crystal  symmetry  method  formation energy [eV per atom]
Ga₃Al₃S₆TeSe₂  Cm, monoclinic  DFT-r2SCAN  -0.91
K4AuCuAsP  Cm  MACE-MPA-0 (machine-learned potential)  -0.43